DFT results

The reaction Hf-N + HF → Hf-F + H-N of one molecule with one Hf-N bond in amorphous Hf2Si2O5N2 (at one 2.21 Å bond picked as typical, with the attacked Hf bonded to 5 O and 1 N, and the leaving N to 1 Si and 3 Hf at angles of 99°, 104° and 120° to the bond) was studied in r²SCAN+rVV10 (remark: a learned potential made the glass), where its calculated HOMO–LUMO gap at Γ of the initial molecule-free cell equals 3.65 eV.